Simulation summary

Compound & Symmetry & System & Functional & Calculated band gap [eV] \\
\hline
ordered Sn$_{0.5}$Ge$_{0.5}$S$_{0.25}$Se$_{0.25}$Te$_{0.5}$ & Pm & periodic 2/2 multilayer & rev-vdW-DF2 & 0.29 \\
LaLu$_2$AlO$_6$ & R3 & - & r2SCAN meta-GGA & 4.47 \\